DFT results

Ti₃Te₂ [I4/mmm] | HSE06+D3(BJ) | density of states N(E) averaged over approximately E_F ± 0.4 eV 0.531 states/eV per atom